Calculated properties

[G0W0@HSE06 with spin-orbit coupling] ZnGeAs2 (zinc germanium diarsenide) (space group P-4m2, no. 115): E_inv (G0W0, negative for inverted bands) = 0.46 eV, G₀W₀ margin of the topological class = 0.46 eV
[G0W0@HSE06 with spin-orbit coupling] B6C (space group R-3m, no. 166): E_inv (G0W0, negative for inverted bands) = 0.36 eV, G₀W₀ margin of the topological class = 0.36 eV